PBEsol+SOC gives neutral antisite Pb on the S sublattice (next to 6 Pb) in BaPb2S3 (P-3m1) (24-atom cell) a net spin moment of the cell of 0.039 μB and a largest spin moment on one atom of 0.001 μB. HSE06 hybrid DFT gives Pt on the Ir site in Sr5Ir3O12 (P-62m) (1 in 6) a substitution energy of 0.22 eV. PET-OMat-S (machine-learned potential) gives Sb on the Se site in K2Sc2Bi2Se (I4/mmm) (1 in 5) a substitution energy of 2.63 eV. r2SCAN meta-GGA predicts that a neutral Te-site vacancy in La4PoTe3 (Pm-3m) (32-atom cell) has a density of states within about 0.4 eV of the Fermi level of 0.737 states/eV per atom. Experimentally, La3NbO7 (phase not stated) has a band gap of 3.9 eV (powder). HSE06 hybrid DFT gives La3NbO7 (Cmcm) a calculated band gap of 4.47 eV. r2SCAN meta-GGA gives the (110) surface plane of TaMnCo2 (Fm-3m) (4.2 Å film) a surface energy of 2.74 J/m2. r2SCAN meta-GGA predicts that the (11-20) surface plane of KPrS2 (R-3m) (4.1 Å film) has a surface energy of 0.52 J/m2. PBEsol+DMFT gives the (110) surface plane of FePt5 (P4/mmm) (3.9 Å film) a largest lasting moment of a d shell in the paramagnet of 2.868 μB and a largest instantaneous moment of a d shell of 3.006 μB. r2SCAN+SOC gives MgLaAu4Zn2 (R-3m) a density of states within about 0.2 eV of the Fermi level of 0.421 states/eV per atom. rVV10 predicts that a freestanding sheet of HfTe5 (Cm) (2 layers) has a cleavage energy of 0.38 J/m2. MACE-MPA-0 (machine-learned potential) predicts that Y5Pd4In (P4/mmm) has an elastic constant C44 of 29.77 GPa, a Poisson's ratio (Hill average) of 0.322, a longitudinal speed of sound in a polycrystal of 3.967 km/s, a transverse speed of sound in a polycrystal of 2.034 km/s and an elastic Debye temperature of 239.0 K. r2SCAN meta-GGA gives RuCoNi2 (R-3m) a density of states within about 0.2 eV of the Fermi level of 1.199 states/eV per atom, a mean Fermi velocity of 3.204 10⁵ m/s, a spin polarisation near the Fermi level of -33.02 % and a largest spin moment on one atom of 1.966 μB. r2SCAN+D3(BJ)-ATM predicts that the (010) surface plane of La3GaO (C2/m) (8.7 Å film) has a density of states within about 0.2 eV of the Fermi level of 0.874 states/eV per atom. DFT (PBEsol) gives neutral antisite Mg on the Ag sublattice (8-fold site) in Mg4Au2Ag3 (P-3m1) (36-atom cell, from the pure elements) a defect formation energy of 0.26 eV. r2SCAN+D3(BJ) predicts that neutral antisite Bi on the Se sublattice (site 2 of 2) in HBiSe2O6 (Cmc21) (60-atom cell, from the pure elements) (remark: doubtful: it includes the strain energy of another functional's geometry) has a defect formation energy of 0.63 eV. r2SCAN+D3(BJ) gives Si substituting for Al in TaPt6Al (P4/mmm) (1 in 4) a density of states within about 0.4 eV of the Fermi level of 0.327 states/eV per atom.